DFT results

Crystal, Symmetry, System, Functional, Remark, Result
orthorhombic LuCoAl2, "Cmcm, No. 63", -, DFT-HSE06, -, computed electronic band gap 0.00 eV
monoclinic NaAuH2S2, "Pm, No. 6", -, DFT-r2SCAN, -, computed electronic band gap 1.46 eV
rhombohedral VB3, "R-3m, No. 166", "ε_[1-100] = -1.6%, uniaxial", DFT-r2SCAN, -, c lattice constant 25.04 Å; calculated density 4.507 g/cm^3; nearest-neighbor distance averaged over all atoms 1.815 Å; smallest first-neighbour distance of boron 1.674 Å; maximum first-shell B–neighbour separation r_max 2.151 Å; mean ε_trans 0.230 %
orthorhombic Ca4TiRuO8, "Cmmm, No. 65", -, MACE-MPA-0 (machine-learned potential), -, ΔHf -2.72 eV per atom
orthorhombic MnPtCo3Ni3, "Amm2, No. 38", +1.5% (010) biaxial strain, DFT-r2SCAN, -, density of states within about 0.2 eV of the Fermi energy 0.705 states/eV per atom; near-EF spin polarization -56.65 %; highest spin moment of any atom 3.551 μB
cubic PtN2, "Pa-3, No. 205", "ε_[001] = +0.5%, uniaxial", mTASK, doubtful, hole eff. mass (directional harmonic avg.) 0.239 mₑ
Ta3MoC4, I4/mmm, -, PET-OMAD-S (machine-learned potential), -, elastic modulus C44 107.9 GPa; ν (Hill average) 0.289; longitudinal sound velocity vl (polycrystalline) 6.245 km s⁻¹; S-wave velocity of the polycrystalline material 3.403 km s⁻¹; Debye temperature from elastic constants 511.9 K
monoclinic Sr4SbAsBr2, "P2_1/m, No. 11", -, DFT-HSE06, -, ΔHf -1.70 eV per atom
orthorhombic SrFeRhAs2, "F222, No. 22", I-4m2 ordering, HISS, -, computed electronic band gap 0.00 eV
TiVS4, P-3m1, -, HSE06+D3(BJ), -, highest spin moment of any atom 1.150 μB
rhombohedral Li2SiWO6, "R3, No. 146", -, DFT-HSE06, doubtful: two programs disagree under PBEsol, hole eff. mass (directional harmonic avg.) 2.460 mₑ
tetragonal Hf4Fe3Zn, "P4/mmm, No. 123", -, SevenNet-l3i5 (machine-learned potential), without LO-TO splitting, maximum zone-center phonon frequency (no LO-TO splitting) 230 1/cm
hexagonal Mg3PN3, "P6_3/mmc, No. 194", lattice fixed to that of Mg3BN3, DFT-r2SCAN, -, GH 48.96 GPa; E_VRH 130.2 GPa; elastic modulus C11 154.1 GPa; elastic modulus C12 109.2 GPa; elastic modulus C13 99.79 GPa; elastic modulus C33 243.2 GPa
NaBH4, Cmcm, -, DFT (LDA), -, average volume per atom 8.9 Å3/atom
scheelite-type LuAsO4, -, -, DFT-HSE06, -, computed electronic band gap 5.80 eV
monoclinic ordered Si0.5Ge0.25Sn0.25, "P2/m, No. 10", +0.5% (010) biaxial strain, r²SCAN-L, -, E(ε) − E(0) 0.544 meV per atom; mean in-plane stress (negative in compression) 0.747 GPa